Computed values

We ran HISS on BeHgGeTe₄ in I4̄ and found that its bulk modulus is 38 GPa.
When TiCu₂Ga in P6₃/mmc is calculated with r2SCAN meta-GGA, the density of states within about 0.2 eV of the Fermi level is 0.454 states/eV per atom.